Calculated properties

RbNa2Bi3Te3S3 (C2/m) by r²SCAN+rVV10 -> formation energy from the elements -0.72 eV per atom
IrCu2Zn (P4/nmm, tetragonal) by r2SCAN -> formation energy from the elements -0.06 eV per atom
NaMoO3F (P2_1/m, monoclinic) by r2SCAN -> formation energy from the elements -2.39 eV per atom
MgMnW3N5 (P3m1, trigonal) by r2SCAN -> formation energy from the elements -0.69 eV per atom